Calculated properties

With r2SCAN meta-GGA, we obtain for Li2LuYSe4 (space group P2/m) (on the lattice of Li2LaYSe4) a mean NN distance of 2.885 Å and an average Lu-site bond length (6 nearest neighbors) of 2.862 Å.

With r2SCAN meta-GGA, we obtain for Ba2ScO3 (space group Immm) (+1.5% uniaxial strain along [001], other dimensions held) a mean NN distance of 2.325 Å, a shortest Ba–X distance (X in the first shell) of 2.774 Å and a first-shell Ba bond distance (max.) of 2.846 Å.

With HSE06 hybrid DFT, we obtain for Sc₃Ga₂Al₂N₇ (space group R3̄m) (lattice parameters set to Sc₃In₂Al₂N₇ values) a mean NN distance of 2.195 Å and an average Ga-site bond length (6 nearest neighbors) of 2.198 Å.

With r2SCAN meta-GGA, we obtain for CsH₂N (space group Cm) (+2% biaxial strain in (100), no Poisson relaxation) a mean NN distance of 1.516 Å, a shortest Cs–X distance (X in the first shell) of 2.991 Å and a first-shell Cs bond distance (max.) of 3.625 Å.

Calculations on In4GaAs5 (space group I-4) (on the lattice of In4GaP5) with r2SCAN meta-GGA yield a mean NN distance of 2.464 Å and an average As-site bond length (4 nearest neighbors) of 2.519 Å.

With r2SCAN meta-GGA, we obtain for Rh₂CuSn (space group Fm3̄m) (lattice parameters set to Rh₂CuGe values) a mean NN distance of 2.571 Å and an average Sn-site bond length (8 nearest neighbors) of 2.571 Å.

With r2SCAN meta-GGA, we obtain for TiW (space group Imma) (lattice parameters set to TiV values) a mean NN distance of 2.641 Å and an average W-site bond length (2 nearest neighbors) of 2.582 Å.

Calculations on Ca6ZrSe8 (space group Fm-3m) (-2.25% biaxial strain in the (001) plane, other dimensions held) with HSE06 hybrid DFT yield a mean NN distance of 2.805 Å, a shortest Ca–X distance (X in the first shell) of 2.883 Å and a first-shell Ca bond distance (max.) of 2.954 Å.